Computed values

Within ωB97M(2)//PBE0-D3(BJ), the gas-phase reaction MoOBr3 → MoBr3 + O (remark: not checked against measurements) is found to have an enthalpy of bond dissociation at 298 K of 619.0 kJ mol⁻¹.
the gas-phase reaction CdCl → Cd + Cl was studied in r2SCAN-D4//PBE0-D3(BJ), where its enthalpy of bond dissociation at 298 K equals 211.3 kJ mol⁻¹.
Within ωB97M(2)//PBE0-D3(BJ), the gas-phase reaction CrO2H2 → CrO2H + H (remark: not checked against measurements) is found to have an enthalpy of bond dissociation at 298 K of 254.4 kJ mol⁻¹.
the gas-phase reaction TeCl(NHMe) → TeCl + NHMe was studied in r2SCAN-D4//PBE0-D3(BJ) (remark: not checked against measurements; spin-orbit coupling is treated only roughly), where its enthalpy of bond dissociation at 298 K equals 200.0 kJ mol⁻¹.
Within ωB97M(2)//PBE0-D3(BJ), the gas-phase reaction GeMe(NMe2)3 → Ge(NMe2)3 + Me is found to have an enthalpy of bond dissociation at 298 K of 325.8 kJ mol⁻¹.
Within r2SCAN-D4//PBE0-D3(BJ), the gas-phase reaction CrO2(OiPr)2 → CrO2(OiPr) + OiPr (remark: not checked against measurements) is found to have an enthalpy of bond dissociation at 298 K of 335.5 kJ mol⁻¹.
the gas-phase reaction Zr(vinyl)(OMe)3 → Zr(OMe)3 + vinyl was studied in ωB97M(2)//PBE0-D3(BJ) (remark: not checked against measurements), where its enthalpy of bond dissociation at 298 K equals 333.1 kJ mol⁻¹.
Within ωB97M(2)//PBE0-D3(BJ), the gas-phase reaction ZnH(OtBu) → Zn(OtBu) + H is found to have an enthalpy of bond dissociation at 298 K of 340.5 kJ mol⁻¹.
the gas-phase reaction WOCl4(C2H4) → WOCl4 + C2H4 was studied in PBE0-D3(BJ) (remark: this method missed its lab check; a ligand is only loosely held), where its enthalpy of bond dissociation at 298 K equals 25.3 kJ mol⁻¹ and its reaction entropy at 298 K and 1 bar equals 137 J/(mol K).
Within PBE0-D3(BJ), the gas-phase reaction Pd(EtCp)2 → Pd(EtCp) + EtCp (remark: not checked against measurements; a ground state's spin is unsure) is found to have an enthalpy of bond dissociation at 298 K of 244.3 kJ mol⁻¹ and a reaction entropy at 298 K and 1 bar of 200 J/(mol K).
Within ωB97M-V//PBE0-D3(BJ), the gas-phase reaction SeMe(NiPr2) → SeMe + NiPr2 (remark: not checked against measurements) is found to have an enthalpy of bond dissociation at 298 K of 190.4 kJ mol⁻¹, a ΔrG (298 K, 1 bar) of 135 kJ mol⁻¹, a ΔrG (500 K, 1 bar) of 98 kJ mol⁻¹ and a ΔrG (700 K, 1 bar) of 60 kJ mol⁻¹.
the gas-phase reaction Mo(CO)5(SMe2) → Mo(CO)5 + Me2S was studied in CCSD(T)//PBE0-D3(BJ), where its enthalpy of bond dissociation at 298 K equals 140.1 kJ mol⁻¹.
Within ωB97M(2)//PBE0-D3(BJ), the gas-phase reaction CH3Br → CH2Br + H is found to have an enthalpy of bond dissociation at 298 K of 422.5 kJ mol⁻¹.
Within PBE0-D3(BJ), the gas-phase reaction Rh(iPr-amd)(C2H4)2 → Rh(iPr-amd)(C2H4) + C2H4 (iPr-amd: N,N'-diisopropylacetamidinato) (remark: not checked against measurements) is found to have an enthalpy of bond dissociation at 298 K of 151.2 kJ mol⁻¹ and a reaction entropy at 298 K and 1 bar of 185 J/(mol K).
Within CCSD(T)//PBE0-D3(BJ), the gas-phase reaction LaCl2(NEt2) → LaCl2 + NEt2 (remark: not checked against measurements) is found to have an enthalpy of bond dissociation at 298 K of 368.6 kJ mol⁻¹.
Within ωB97M(2)//PBE0-D3(BJ), the gas-phase reaction SbCl2(OH) → SbCl2 + OH (remark: not checked against measurements) is found to have an enthalpy of bond dissociation at 298 K of 360.9 kJ mol⁻¹.